First-principles data

Within PET-OMat-S (machine-learned potential), VMnGa (space group I4mm) (+1.5% [001] uniaxial strain, lateral dimensions fixed) is found to have an energy relative to the unstrained cell of 1.650 meV/atom and a uniaxial stress, positive in tension of 2.782 GPa.

Cu₂In₃ (space group P3̄m1) (in the Ni₂In₃ lattice) was studied in r²SCAN (remark: without LO-TO splitting), where its top optical phonon equals 211 cm⁻¹.

Within r²SCAN, Ca₃Zn₂Ga (space group P4/mmm) (-1% (100) biaxial strain) is found to have a lowest optical phonon at the zone centre (negative if imaginary) of 86.48 cm⁻¹.

LaCuAs (space group P6₃/mmc) was studied in r²SCAN, where its volume equals 21.5 Å³ per atom.

Si₂CGe (space group I4̄2d) was studied in PET-OMAD-S (machine-learned potential), where its energy of formation equals 0.09 eV per atom.

Within N12-SX, CaAg₂In (space group Fm3̄m) (pressurized to 3 GPa) is found to have a density of states within about 0.2 eV of the Fermi level of 0.332 states/eV per atom and a mean Fermi velocity of 9.919 10⁵ m/s.

Mg2ZnSi (space group Amm2) was studied in GGA-PBEsol, where its bulk modulus equals 59 GPa.

TaPd₂ (space group Cmcm) was studied in SevenNet-0 (machine-learned potential), where its energy of formation equals -0.43 eV per atom.

TiTa₂W₃ (space group P4/mmm) was studied in PET-OMAD-S (machine-learned potential), where its shear modulus (Hill average) equals 44.96 GPa, its Young's modulus (Hill average) equals 126.0 GPa, its elastic constant C11 equals 273.1 GPa, its elastic constant C12 equals 180.8 GPa, its elastic constant C13 equals 184.3 GPa and its elastic constant C33 equals 270.6 GPa.

Li3NbO4 (space group I-42m) was studied in HSE, where its mean electron mass equals 2.23 electron masses.

W₂IrNi (space group Pmm2) (+1.5% axial strain in the [100] direction) was studied in PET-OMat-S (machine-learned potential), where its volume equals 14.5 Å³ per atom.

Within r2SCAN+rVV10, K₂CaCdP₂ (space group P4̄m2) (remark: doubtful: it includes the strain energy of another functional's geometry) is found to have an energy of formation of -0.76 eV per atom.

Within rev-vdW-DF2, Cs₂PoBrCl₅ (space group I4mm) (+3% (100) biaxial strain) is found to have a theoretical band gap of 3.12 eV.

Within MACE-MPA-0 (machine-learned potential), TiMn₂Ga (space group Fm3̄m) (+2.4% (001) biaxial strain) is found to have a lowest optical phonon at the zone centre (negative if imaginary) of 183.5 cm⁻¹.

Mo₃W (space group Pm3̄n) (in the Ta₃W lattice) was studied in HSE, where its theoretical band gap equals 0.00 eV.

Within PET-OMat-S (machine-learned potential), La₃AuS₆ (space group P1̄) is found to have a lowest optical phonon at the zone centre (negative if imaginary) of 25.68 cm⁻¹.